## Zn3S2Se (space group P63mc)
PBEsol+D3 results
theoretical largest gap near E_F: 1.500 eV
theoretical E_gap (HOMO-LUMO): 1.500 eV

## ordered InP0.375As0.625 (space group R3m), neutral As on the P site (site 2 of 3), 48-atom cell
HSE results
theoretical largest gap near E_F: 0.642 eV
theoretical E_gap (HOMO-LUMO): 0.642 eV

## SiC2N4 (space group Pn-3m), Li at the C position, 1 in 16
GGA-PBEsol results
theoretical largest gap near E_F: 3.027 eV
theoretical E_gap (HOMO-LUMO): 0.000 eV

## stannite Cu2ZnGeTe4, Mg at the Cu position, 1 in 8
r²SCAN results
theoretical largest gap near E_F: 0.307 eV
theoretical E_gap (HOMO-LUMO): 0.000 eV